We ran r2SCAN+rVV10//rev-vdW-DF2 on the SiH2Cl2* → SiHCl2* + H* step on Co/Si-terminated CoSi(100) carrying 3.2 preadsorbed N,N'-dimethylacetamidinate (Me-amd) ligands per nm² (1.56 nm² cell, Me-amd: N,N'-dimethylacetamidinate) (remark: the same calculation in rev-vdW-DF2 missed its lab check on clean surfaces' barriers; the layer has a lower arrangement that the search missed; only an estimate, as no saddle converged; the slab's lower magnetic state isn't used; it binds differently on the clean surface; the clean surface's cell may differ in width; the top lies below the separated reactants or products) and found that its energy of the transition state less that on the clean surface, both relative to the gas is 0.78 eV.